Simulation summary

compound & space group & case & theory & calculated band-gap energy [eV] \\
\hline
CoNiFeCu & Pmm2 & +3% biaxial strain in the (001) plane & r2SCAN meta-GGA & 0.00 \\
orthorhombic GaSr$_{4}$Si$_{3}$ & Pmm2 & under uniaxial strain of +1% in the [001] direction & MS-B86bl & 0.00 \\
cubic SnCo$_{4}$U & F-43m & under uniaxial strain of +1.5% in the [111] direction & HSE06 hybrid DFT & 0.00 \\
monoclinic Al$_{2}$In$_{4}$NP$_{5}$ & Pm & - & BEEF-vdW & 0.00 \\